First-principles data

| crystal | space group | case | theory | remark | result |
|---|---|---|---|---|---|
| rutile (TiO₂) | - | interstitial Ru | DD-RSH-CAM | a lower state may be missing; this method missed its lab check on levels | ZPL position for hole capture by a center of charge +3 2.17 eV; dFC (hole capture, initial charge state +3) 0.87 eV; average phonon energy for hole capture in charge state +3 72 meV; lower limit of the Huang-Rhys parameter for hole capture at q = +3 12.1; classical hole capture barrier from the configuration coordinate diagram (initial charge +3) 0.49 eV; emission peak energy for radiative hole capture in charge state +3 1.31 eV |
| tetragonal (P42/nmc) ZrO2 with Al on 6.25% of the cation sites, Gd on 6.25% of the cation sites and compensating vacancies on 3.12% of the O sites | - | stress-free, one quasi-random Zr28Al2Gd2O62 cell | LDA | not checked against measurements | pseudocubic lattice parameter, shortest axis 5.034 angstrom; bpc (apc ≤ bpc ≤ cpc) 5.062 angstrom; longest pseudocubic lattice constant 5.067 angstrom |
| GaN(10-10), with one OH on each top Ga and one H on each top N | - | etch step *Ga + *OH + HI(g) → *Ga-I + H2O(g) (HI turning OH into H2O), 0.99 nm² cell | RPBE//r2SCAN+rVV10 | not checked against measurements; a higher saddle may lie on the way; no saddle was found | activation energy barrier with the start of the path taken as zero -0.15 eV; max(E_later − E_earlier) over all pairs of states on the reaction pathway, desorption included 0.00 eV |
| Ge-doped polar orthorhombic (Pca2_1) Hf₀.₅Zr₀.₅O₂ with Ge on 3.12% of the cation sites and uncompensated vacancies on 3.12% of the O sites | - | unstressed, one Zr₁₆Hf₁₅GeO₆₂ special quasi-random structure, single-domain, long axis labelled 1, positive 3 along the polarization relative to the fluorite parent phase | PBEsol | not checked against measurements | 33 component of the piezoelectric strain tensor d -2.5 pm/V; 31 component of the piezoelectric strain tensor d -2.3 pm/V; 32 component of the piezoelectric strain tensor d -3.3 pm/V; 15 component of the piezoelectric strain tensor d -2.8 pm/V; 24 component of the piezoelectric strain tensor d 8.8 pm/V; d33,f (clamped film, along c) -4.36 pm/V |
| amorphous GaZnO_x (Ga/Zn = 1/1) | - | Ga atom (neighbours O at 1.84, 1.86 and 1.91 Å; H at 1.61 Å; nearest metal Ga at 2.86 Å; 1.55 Å from the defect) at an O vacancy holding one H (charge 0; as H on metal; the missing O was bonded to 2 Ga and 1 Zn; nearest metals Ga at 1.6 Å, Ga at 2.0 Å, Zn at 2.2 Å, Ga at 3.3 Å and Ga at 3.5 Å) | r2SCAN | not checked against measurements; a learned potential made the glass; it may ionize in a larger cell; this method's Ga and In couplings were 30 to 70% too small in two measured radicals; the isotropic part lacks core polarization; this form is never the stable one in HSE06 | a_iso for ⁶⁹Ga -106 MHz; ⁶⁹Ga principal hyperfine coupling (smallest in magnitude) -92.0 MHz; principal ⁶⁹Ga hyperfine coupling constant of intermediate magnitude -110 MHz; largest-magnitude principal value of the ⁶⁹Ga hyperfine tensor -115 MHz |
| amorphous InGaO_x (In/Ga = 1/1) | - | O atom (bonded to 3 Ga; 2.98 Å from the defect) at an O vacancy (charge +2; the missing O was bonded to 1 In and 2 Ga; nearest metals Ga at 2.3 Å, Ga at 2.3 Å, Ga at 2.6 Å, Ga at 2.8 Å and In at 3.1 Å) | LAK on r2SCAN geometries | such values missed their lab check; a learned potential made the glass | electric quadrupole coupling constant C_Q of the O-17 nucleus 5.89 MHz |
| the gas-phase dissociative ionization e⁻ + RuCp(allyl)(CO) → RuCp(allyl)⁺ + CO + 2 e⁻ | - | - | ωB97M-V//ωB97X-D3(BJ) | not checked against measurements | thermochemical reaction threshold ΔE(0 K) 8.63 eV |
| amorphous In-Zn oxide (In:Zn = 1:2) | - | O atom (bonded to 1 In and 3 Zn; 3.23 Å from the defect) at an O vacancy (charge 0; the missing O was bonded to 2 In and 2 Zn; nearest metals Zn at 1.7 Å, In at 1.8 Å, In at 2.1 Å, Zn at 2.9 Å and Zn at 3.5 Å) | HSE06 on r2SCAN geometries | such values missed their lab check; a learned potential made the glass; it may ionize in a larger cell | electric quadrupole coupling constant C_Q of the O-17 nucleus 1.63 MHz |
| diamond cubic Si | - | interstitial Ta, M_tot = 1 μ_B at q = 0, M_tot = 0 μ_B at q = -1 | HSE06 | such values missed their lab check | spectral width of the emission at T = 0 K (h⁺ capture, initial q = -1) 0.11 eV |
| V_O–F complex near the a-SiO₂/a-InGaZnO₄ interface, model 2 | - | z = 6.4 Å into amorphous InGaZnO₄, with z = 0 at interface 2 | r2SCAN | one site in one model; includes a wider rearrangement of the stack; a lower structure may be missing; not checked against measurements | passivation reaction energy referenced to F₂ molecules, with the Fermi level at mid-gap of amorphous InGaZnO₄ (negative = exothermic) -3.01 eV; energy change on passivation from HF, evolving 1/2 H₂, with the Fermi level at midgap of amorphous InGaZnO₄ (exothermic < 0) -0.19 eV |
| MgCl2(10-14) | - | reaction MgBr* + Cl* → Mg vacancy + MgClBr(g) at a top Mg atom (originally bonded to 5 Cl), 1.56 nm² cell | RPBE//r2SCAN+rVV10 | not checked against measurements | E_des(etch product) 1.84 eV |
| isolated neutral Ca–Kr atom pair | - | lowest-energy electronic solution found, vs. two non-interacting atoms | scalar-relativistic r2SCAN | not checked against measurements | V(r = 3.25 Å) 0.188 eV; V(r = 3.5 Å) 0.122 eV; V(r = 3.75 Å) 0.075 eV; V(r = 4 Å) 0.043 eV |
| non-crystalline In–Ga–Zn oxide with [In]:[Ga]:[Zn] = 1:3:2 | - | Ga atom (bonded to 4 O at 1.83 to 1.88 Å), defect-free quenched configuration #2 | LAK on r2SCAN geometries | such values missed their lab check; a learned potential made the glass | gallium-71 quadrupolar coupling C_Q -13.1 MHz |
| AlCl₃ on an a-SiO₂ surface with an OH density of 4.1 nm⁻² | - | non-dissociative adsorption, θ = 0.69 nm⁻² | r2SCAN+rVV10 | one small patch, and a learned potential made the glass; the surface is metastable, as it has a lower form | q_ads (Bader, net) 0.04 e; VL shift upon adsorption 0.59 eV |
| rearrangement of adsorbed Ta(NH₂)Br₅ to adsorbed Ta(HBr)(NH)Br₄ on the N-terminated (10-11) surface of ε-TaN | - | - | harmonic transition-state theory on r2SCAN+rVV10//rev-vdW-DF2 | the same calculation in rev-vdW-DF2 missed its lab check on barriers; the barrier may be far too high, as the path may not begin at the reactant's lowest pose | log10 of the forward rate constant in s⁻¹ at 200 °C -11.1; log10 of the forward rate constant in s⁻¹ at 300 °C -6.9; log10 of the forward rate constant in s⁻¹ at 400 °C -3.9; common logarithm of the rate constant of the back reaction in s⁻¹ at 300 °C 4.9 |
| SiO₂-on-Si₃N₄ structure | - | N atom (bonded to 3 Si at 1.70 to 1.80 Å; 5.7 Å into the amorphous Si3N4 from the interface) in a stack | HSE06 | one small model of the interface | ground-state IAO charge of N -1.13 e |
| amorphous InGaZnO4 | - | Zn atom (with a share of the trapped electrons; neighbours O at 1.91 and 1.93 Å; nearest metal In at 2.62 Å; 4.95 Å from the defect) at interstitial H (charge -1; as a hydroxyl; nearest metals In at 2.6 Å, Zn at 2.6 Å, Ga at 2.7 Å, Ga at 2.8 Å and In at 3.0 Å) | r2SCAN | not checked against measurements; a learned potential made the glass; metals trap two of the electrons, and in HSE06 such forms are almost never as stable as charge +1; includes a lasting rearrangement of the glass; without the cell's charged background, about 0.2 eV higher per unit of positive charge; with the core hole its sign may differ | Zn 1s XPS binding energy shift (initial-state approximation) referenced to the mean of all Zn sites in the defect-free film 0.79 eV; Zn 1s binding energy shift in the initial-state approximation, relative to the same atom without the defect 0.84 eV |
| electron-induced heterolytic cleavage BiF₄ → BiF₃⁺ + F⁻ in the gas phase | - | - | CCSD(T)//ωB97X-D3(BJ) | not checked against measurements | thermochemical reaction threshold ΔE(0 K) 9.99 eV |
| amorphous HfO2 with 6.7 OH per nm² | - | F atom (bonded to W; accepting an H bond from O; one of 4 alike) of intact adsorbed WF6, coverage 0.84 per nm² | HSE06 ΔSCF on r2SCAN+rVV10 geometries | not checked against measurements; one small patch, and a learned potential made the glass; partly dissociated, with a bond stretched by over 18%; a bond of the surface opens | F 1s CLS vs. W-bonded F in gas-phase WF₆ -3.78 eV |
| alpha-Al₂O₃ | - | interstitial H, lowest formation energy configuration for each q | HSE06 | not checked against measurements | minimum eigenvalue of the elastic dipole tensor P(q = -1), electron chemical potential at the VBM (positive for a defect that expands the host) -6.3 eV; median eigenvalue of Pij for q = -1 and EF = Ev (positive = lattice expansion) 16.5 eV; largest principal value of the elastic dipole tensor in charge state -1 with the Fermi level at the VBM (positive for lattice expansion) 16.5 eV |
| 3-monolayer-thick WS₂ film stacked AbA/BcB/AbA | - | stacking order: bottom → top, anions: uppercase, applied field: D/ε0 out of plane, positive direction: up, geometry: fixed | HSE06 on r2SCAN+rVV10 geometries | not checked against measurements | calculated E_gap under a -2 V/nm applied field 1.477 eV; calculated E_gap under a 0 V/nm applied field 1.771 eV; calculated E_gap under a 2 V/nm applied field 1.476 eV |
| gaseous InMe2(dmp)⁺ | - | doublet, cation of: (3-dimethylaminopropyl)dimethylindium (DADI) | ωB97X-D3(BJ) | - | net atomic charge of indium in the Hirshfeld scheme 0.62 e; net charge on each methyl ligand from Hirshfeld population analysis -0.09 e; Hirshfeld charge on the 3-dimethylaminopropyl ligand 0.57 e; Hirshfeld spin density on In 0.12; Hirshfeld spin population per CH3 ligand 0.04; Hirshfeld spin population on the 3-dimethylaminopropyl ligand 0.82 |
| the gas-phase dissociative electron attachment e⁻ + Zr(NMe2)(OH)3 → Zr(OH)3 + NMe2⁻ | - | - | ωB97M-V//ωB97X-D3(BJ) | not checked against measurements | thermochemical reaction threshold ΔE(0 K) 3.18 eV |
| the reaction Si3H8* + Cl* → SiH3SiH2SiH2* + HCl* on Si-terminated C54-TiSi2(111) precovered with 10.3 Cl per nm² | - | 1.36 nm² cell | RPBE//rev-vdW-DF2 | the layer has a lower arrangement that the search missed; the barrier may be too high, as the path starts above the reactants' lowest state; the surface itself rearranges; may include a further rebuilding of the surface; it binds differently on the clean surface | TS energy shift, covered minus clean surface, gas-referenced 2.96 eV |
| gaseous GaF2 | - | - | PBE0-D3(BJ) | - | dipole moment of the molecule, μ 2.44 D; ε_HOMO -7.85 eV; calculated frontier orbital energy gap 3.43 eV; zero point energy 8.9 kJ mol⁻¹; standard entropy S° at 298 K 279 J/(mol K); harmonic frequency of the strongest IR band 678 1/cm |
| CH₃CH(CH₂)CH₃ ligand loss from adsorbed Al(CH₃CH(CH₂)CH₃)(acac) giving surface-bound Al(acac) and CH₃CH(CH₂)CH₃ species on CoAl(110) (Al/Co-terminated) | - | acac: acetylacetonate | r2SCAN+rVV10//rev-vdW-DF2 | the same calculation in rev-vdW-DF2 missed its lab check; the program warned about an electronic state; an earlier saddle may be higher; the slab's lower magnetic state isn't used | activation barrier relative to the adsorbed reactant 0.62 eV |
| bare Ru(0001) | - | reaction Ta(NMe2)5 → Ta(NMe2)4* + NMe2* (Ta(NMe2)5 = pentakis(dimethylamido)tantalum) at a full inhibitor layer of acetic acid (bound by AcOH → C2H3O2* + ½ H2; 7.6 per nm²), 1.57 nm² cell, gas at 10 Pa | transition-state theory on rev-vdW-DF2//r2SCAN+rVV10 | not checked against measurements; a surface atom is drawn up, over an unknown barrier; from a constrained structure, not a true saddle; its electronic state is in doubt; the final products' energy is unknown; the top may be a constrained point on the way into the layer; with estimated vibrations | common logarithm of the net per-site reaction rate in s⁻¹ at 150 °C, competition from other reactions ignored -68.5; common logarithm of the net per-site reaction rate in s⁻¹ at 250 °C, competition from other reactions ignored -56.6; common logarithm of the net per-site reaction rate in s⁻¹ at 350 °C, competition from other reactions ignored -48.5 |
| β-Ga2O3 | C2/m | C on O's site, on the O site with 3 Ga neighbours at a mean 1.91 Å, net spin 0 μB at charge +2 and 1 μB at charge +1, in a metastable form at charge +1 | DD-r2SCAN | one charge is never the lowest (negative U); such barriers missed their lab check, and real ones can be far lower | classical electron capture barrier at charge +2 from the configuration coordinate diagram 0.12 eV; non-radiative electron-capture barrier by Marcus theory, starting from charge state +2 0.08 eV |
| In substituting for one Ti atom at a depth of 1.3 Å in Al-terminated Al₃Ti(110) | - | relaxed In position: off-site | rev-vdW-DF2 | not fully relaxed | height of In relative to the top atomic plane of the clean surface 0.15 angstrom; off-center displacement of In 1.40 angstrom; nearest In–Al separation 2.81 angstrom; In Bader charge -0.61 e; largest host-lattice atomic displacement u_max 0.35 angstrom |
| Ga-doped 3C-SiC (F-43m, 7.6×10²⁰ cm⁻³, 1.56% of C sites substituted) | - | periodic dopants in the neutral charge state, lattice vectors of the r2SCAN-relaxed undoped host, spin-orbit effects omitted | LAK on r2SCAN geometries | not checked against measurements | band velocity relative to the undoped band's (corrected for the array's band folding, valence band, at the level that one hole per dopant would reach) 0.87; spectral weight retained by the unfolded valence band at the level one hole per dopant would reach 79 %; share of the band on Ga (valence band, at the level that one hole per dopant would reach) 0.9 %; share of the band on the replaced atom before doping (valence band, at the level that one hole per dopant would reach) 1.1 % |
| gas-phase dissociation nPr⁺ (rearranged) → C3H6 + H⁺ | - | parent molecule: propyl radical | ωB97M-V//ωB97X-D3(BJ) | not checked against measurements | dissociation energy at 0 K 7.75 eV |
| gas-phase reaction Ge(nBu)Cl3 → GeHCl3 + C4H8 | - | C4H8: 1-butene | CCSD(T)//PBE0-D3(BJ) | not checked against measurements | ΔH_298K for the reaction 134.9 kJ mol⁻¹ |